Computed values

hafnium zirconate [Pc], La_Hf–Y_Hf center, polar orthorhombic phase, Hf and Zr in alternate (001) planes, charge -1, spin 1/2, about C1 symmetry, nucleus: Zr with 7 O at 2.03 to 2.28 Å, 2.07 Å from the atom with the most spin
functional: r2SCAN on HSE06 geometries
remark: this charge is never the stable one; the isotropic part lacks core polarization; in a test radical the isotropic part was over 25% off the all-electron value
axial ⁹¹Zr hyperfine coupling b (A∥ = a + 2b): 0.61 MHz

monoclinic zirconium(IV) oxide, N_O–Ti_Zr center, charge +2, spin 1/2, on the O site with 3 Zr at a mean 2.09 Å, about C1 symmetry, nucleus: Zr with 7 O at 2.07 to 2.28 Å, 3.12 Å from the atom with the most spin
functional: PBEsol on HSE06 geometries
remark: hardly checked against measurements for such a metal; the isotropic part lacks core polarization
axial ⁹¹Zr hyperfine coupling b (A∥ = a + 2b): -2.40 MHz

low quartz (silicon(IV) oxide), B_Si–Zr_Si center, charge 0, spin 1/2, about C1 symmetry, nucleus: Zr with 5 O at 1.91 to 2.84 Å, part of the defect, 2.06 Å from the atom with the most spin
functional: r2SCAN on HSE06 geometries
remark: the isotropic part lacks core polarization; in a test radical the isotropic part was over 25% off the all-electron value
axial ⁹¹Zr hyperfine coupling b (A∥ = a + 2b): -5.29 MHz

zircon-type ZrSiO4, N_O–N_O center, charge -1, spin 1/2, about C1 symmetry, nucleus: Zr with 7 O at 2.13 to 2.30 Å and 1 N at 2.16 Å, 2.16 Å from the atom with the most spin
functional: HSE06
remark: this charge is never the stable one; the isotropic part lacks core polarization
axial ⁹¹Zr hyperfine coupling b (A∥ = a + 2b): -1.13 MHz

HfO2 [Pca21], Zr on Hf's site, charge -1, spin 1/2, about C1 symmetry, nucleus: Zr with 7 O at 2.10 to 2.29 Å, part of the defect and with the most spin
functional: HSE06
remark: hardly checked against measurements for such a metal; the electron may be partly the host's own; the orbital term is left out, and may be large; the isotropic part lacks core polarization
axial ⁹¹Zr hyperfine coupling b (A∥ = a + 2b): -19.0 MHz

cubic yttrium sesquioxide [Ia-3], Ca_Y–Zr_Y center, charge -1, spin 1/2, on the Y site with 6 O at a mean 2.28 Å and the Y site with 6 O at a mean 2.28 Å, about C1 symmetry, nucleus: Zr with 6 O at 2.14 to 2.29 Å, part of the defect and with the most spin
functional: DD-PBE0 on HSE06 geometries
remark: hardly checked against measurements for such a metal; the isotropic part lacks core polarization
axial ⁹¹Zr hyperfine coupling b (A∥ = a + 2b): -9.65 MHz

alpha-Al2O3 [R-3c], Zr on Al's site next to interstitial H, charge +1, spin 1/2, about C1 symmetry, nucleus: Zr with 1 H at 1.93 Å and 6 O at 1.99 to 2.14 Å, part of the defect, 1.93 Å from the atom with the most spin
functional: HSE06
remark: this charge is never the stable one; the isotropic part lacks core polarization
axial ⁹¹Zr hyperfine coupling b (A∥ = a + 2b): -20.4 MHz

wurtzite aluminium nitride, Sc_Al–Zr_Al center, charge 0, spin 1/2, about C1 symmetry, nucleus: Zr with 4 N at 2.04 to 2.12 Å, part of the defect and with the most spin
functional: HSE06
remark: hardly checked against measurements for such a metal; the orbital term is left out, and may be large; the isotropic part lacks core polarization
axial ⁹¹Zr hyperfine coupling b (A∥ = a + 2b): -26.4 MHz